Simulation summary

| Formula | Space group | Method | Result |
|---|---|---|---|
| magnesium zirconate | R-3 | r²SCAN+rVV10 | bulk modulus 159 GPa |
| jervisite (NaScSi2O6) | - | HSE | computed least direct gap 7.25 eV |
| Ag3SbS4 | Pmn21 | G0W0@r²SCAN, with spin-orbit coupling where it matters, at 300 K | density-of-states mass of the electrons by G0W0 0.16 mₑ |
| Cr3AlC2 | P63/mmc | r²SCAN | net magnetic moment 0.39 μB per atom |
| K2PbO3 | P63/mcm | r²SCAN | lattice thermal conductivity along a at 300 K by the Boltzmann equation in r2SCAN 4.25 W/(m K); lattice thermal conductivity along b at 300 K by the Boltzmann equation in r2SCAN 4.25 W/(m K); lattice thermal conductivity along c at 300 K by the Boltzmann equation in r2SCAN 2.50 W/(m K); free path beyond which half of the heat is carried at 300 K by the Boltzmann equation in r2SCAN 29.1 nm; mean lattice thermal conductivity with one isotope of each element at 300 K by the Boltzmann equation in r2SCAN 3.68 W/(m K); share of the heat-carrying phonons' scattering that is by four-phonon collisions at 300 K by the Boltzmann equation in r2SCAN 7.6 % |
| Ba2AgInO4 | P4/mmm | r²SCAN | net magnetic moment 0.00 μB per atom |
| Rb2SiS3 | C2/m | AMSET without the carriers' screening of phonons (r²SCAN's bands fitted to HSE06's, with spin-orbit coupling) | mobility of holes at 600 K by AMSET 0.0 cm²/(V s); peak power factor with holes at 600 K by AMSET 0.3 μW/(cm K²); Seebeck coefficient with 10¹⁹ holes per cm³ at 600 K by AMSET 562 μV/K; peak figure of merit with holes at 600 K for an assumed lattice 0.02; mobility of holes at 600 K by AMSET along the second-best axis 0.0 cm²/(V s); rate at which polar phonons scatter holes in the pure crystal at 600 K 1927.3 per ps |
| Zr6C2N | C2/m | r²SCAN | computed band gap 0.00 eV |